crystal & space group & system & theory & remark & E_form [eV] \\
\hline
GaAl₆PAs₆ & P1 & neutral missing aluminum atom (site 6 of 6), relative to the pure elements, supercell of 28 atoms & r²SCAN+D3(BJ) & doubtful: it includes the strain energy of another functional's geometry & 4.92 \\
BST50 & P4mm & neutral missing oxygen atom (site 4 of 4), relative to the pure elements, supercell of 30 atoms & SevenNet-0+D3(BJ) (machine-learned potential) & - & 5.08 \\
Ge3Si11 & Cm & neutral Ge vacancy (site 2 of 3), 56-atom cell, Ge-rich & PET-OMAD-S (machine-learned potential) & - & 2.84 \\
calcite (calcium carbonate) & - & neutral missing calcium atom, relative to the pure elements, supercell of 40 atoms & GGA-PBEsol & - & 9.96 \\
ordered Sn₀.₂₅Si₀.₂₅Ge₀.₅ & R3m & neutral missing tin atom, relative to the pure elements, supercell of 28 atoms & r²SCAN & doubtful: it includes the strain energy of another functional's geometry & 2.79 \\
InGaAlSb₃ & P3m1 & neutral antimony self-interstitial, relative to the pure elements, supercell of 24 atoms & DFT-LDA & doubtful: it includes the strain energy of another functional's geometry & 2.31 \\
Hf3ZrN4 & P4/mmm & neutral Zr-on-Hf antisite (site 2 of 2), 32-atom cell, from the pure elements & LAK & doubtful: it includes the strain energy of another functional's geometry & -0.02 \\
ordered TiSi₀.₆₂₅Ge₀.₃₇₅ & P2/m & neutral missing germanium atom (site 1 of 2), relative to the pure elements, supercell of 32 atoms & GGA-PBEsol & - & 2.18 \\
WGeSi & Cmcm & neutral Ge-on-Si antisite, 36-atom cell, from the pure elements & rSCAN & doubtful: it includes the strain energy of another functional's geometry & 0.62 \\
WSeTe & P6̄m2 & neutral missing tungsten atom (next to 6 Te), relative to the pure elements, supercell of 24 atoms & PBE+D3(BJ) & - & 2.43 \\
RuCoPd₂Si₈ & P2/m & neutral cobalt on the palladium site (site 1 of 2), relative to the pure elements, supercell of 24 atoms & PW91 & doubtful: it includes the strain energy of another functional's geometry & -0.89 \\
NbSn2S4Se2 & P3m1 & neutral S-on-Se antisite (next to 3 Nb), 36-atom cell, from the pure elements & r²SCAN & doubtful: it includes the strain energy of another functional's geometry & -0.30 \\
CsOs2O6 & Fd-3m & neutral Os vacancy, 36-atom cell, from the pure elements & r²SCAN & doubtful: it includes the strain energy of another functional's geometry & 4.15 \\
Ga₆P₂AsSb₃ & Pm & neutral arsenic on the phosphorus site (site 1 of 2), relative to the pure elements, supercell of 24 atoms & DFT-LDA & doubtful: it includes the strain energy of another functional's geometry & 0.00 \\
NaLiAl₂Se₄ & C222₁ & neutral missing sodium atom, relative to the pure elements, supercell of 32 atoms & WC & doubtful: it includes the strain energy of another functional's geometry & 2.97 \\
BaSrPd₄As₄ & C2/m & neutral missing arsenic atom (site 2 of 2), relative to the pure elements, supercell of 30 atoms & GGA-PBE & - & 1.44 \\